First-principles data

Q: What does HSE06 give for the (110) surface of YSc₂Al (P4mm) (t_film = 4.7 Å)?
A: The computed band gap is 0.00 eV.

Task: estimate the r2SCAN result for the (110) surface of Ag₂PdO₂ (C2/m) (t_film = 8.5 Å).
Answer: computed band gap 0.24 eV

Q: What does HSE06+D3(BJ) give for PdTaF₆ (C2/m)?
A: The computed band gap is 0.00 eV.

Q: What does OFR2 give for ScCu2Al3 (P6/mmm)?
A: The computed band gap is 0.00 eV.